DFT results

the reaction PCl2(NCO)(g) + e⁻ → PCl2(g) + NCO⁻(g) was studied in PBE0-D3(BJ)//ωB97X-D3(BJ) (remark: not checked against measurements), where its thermodynamic threshold energy at 0 K equals 0.11 eV.
Within ωB97M-V//ωB97X-D3(BJ), the reaction NbF2Cl3(g) + e⁻ → NbF2Cl2(g) + Cl⁻(g) (remark: not checked against measurements) is found to have a thermodynamic threshold energy at 0 K of -0.48 eV.
the gas-phase dissociative electron attachment e⁻ + Mo(tBu)Cl5 → MoCl5⁻ + tBu was studied in ωB97M-V//ωB97X-D3(BJ) (remark: not checked against measurements; far from the other functionals; the neutral has a lower form), where its thermodynamic threshold energy at 0 K equals -4.32 eV.
Within B2GP-PLYP-D3(BJ)//ωB97X-D3(BJ), the gas-phase dissociative ionization e⁻ + iPrOH → (CH3)2COH⁺ + H + 2 e⁻ (parent molecule: isopropanol) (remark: this method's mean absolute error is over its lab check's limit) is found to have a thermodynamic threshold energy at 0 K of 9.99 eV.
the gas-phase ion-pair formation e⁻ + BH2Br → BHBr⁺ + H⁻ + e⁻ was studied in B2GP-PLYP-D3(BJ)//ωB97X-D3(BJ) (remark: not checked against measurements), where its thermodynamic threshold energy at 0 K equals 11.27 eV.
Br–H bond cleavage on electron attachment to gas-phase HBr giving H⁻ and neutral Br was studied in PBE0-D3(BJ)//ωB97X-D3(BJ) (remark: not checked against measurements), where its thermodynamic threshold energy at 0 K equals 3.03 eV.
the gas-phase ion-pair formation e⁻ + IrOCl3 → IrOCl2⁺ + Cl⁻ + e⁻ was studied in CCSD(T)//ωB97X-D3(BJ) (remark: not checked against measurements; some of this molecule's thresholds have a large triples correction), where its thermodynamic threshold energy at 0 K equals 8.12 eV.
Within ωB97M-V//ωB97X-D3(BJ), the gas-phase dissociative ionization e⁻ + WO2H(OiPr) → W(O)H(OiPr) + O⁺ + 2 e⁻ (remark: not checked against measurements) is found to have a thermodynamic threshold energy at 0 K of 21.07 eV.